First-principles data

Compound & Symmetry & Case & Functional & Remark & Ionisation energy [eV] & experimental value \\
\hline
Au$_{2}$TlKTe$_{2}$(11-20) & No. 164 & 9.3 Å thick & DFT (PBEsol) & - & 4.42 & - \\
SnCdAsSb(010) & No. 9 & 17.9 Å thick & HSE06 hybrid DFT & - & 5.05 & - \\
MgO(11-20) & No. 186 & 8.1 Å thick & HSE06 hybrid DFT & - & 6.50 & MgO (Fm-3m): ionisation energy = 6.7 eV (MIES) \\
MgCaP$_{2}$Se$_{6}$ & - & isolated sheet & r²SCAN-L & - & 6.26 & - \\
AsO$_{2}$ & No. 62 & isolated sheet, 1L & PBEsol+D3(BJ) & - & 8.62 & - \\
Al$_{2}$InP$_{2}$As(10-10) & No. 186 & 6.9 Å thick & HISS & - & 5.58 & - \\
Hf3TiS4Se4 & - & Te substituting for S (site 4 of 4) in a sheet, 1 in 12 & optB88-vdW & - & 5.97 & - \\
SnPbTe$_{2}$ & - & slab cut parallel to the (11-20) plane, t$_{film}$ ≈ 9 Å, surface ∥ parent {110}_cubic, outermost Te → S & HISS & - & 4.80 & - \\
BaCu2Se2 & P-3m1 & (11-20) surface, 10.4 Å film & PBEsol+D3 & - & 3.37 & - \\
CdHg4Se2Te3 & R3m & (11-20) surface, 4.5 Å film & HSE12s & - & 5.74 & - \\
ordered Mg$_{0.5}$Zn$_{0.5}$O(100) & No. 33 & 11.3 Å thick & DFT (PBEsol) & - & 5.60 & - \\
ReTe$_{2}$ & No. 2 & isolated sheet, 1L & MVS & - & 5.08 & - \\
CoLaN$_{3}$(100) & No. 2 & 16.2 Å thick & HISS+SOC & - & 3.62 & - \\
Cu3Nb2O8 & P-1 & (010) surface, 14.4 Å film & HSE06 hybrid DFT & not the ground state & 2.82 & - \\
NaICl$_{2}$(10-10) & No. 194 & 3.8 Å thick & DFT-LDA & - & 5.91 & - \\
SnCdRb$_{2}$Cl$_{6}$(10-10) & No. 148 & 4.4 Å thick & DFT (PBEsol) & - & 6.27 & - \\